First-principles data

1. CoTe$_{3}$ (space group Pnnm): r²SCAN+rVV10 formation energy from the elements -0.12 eV per atom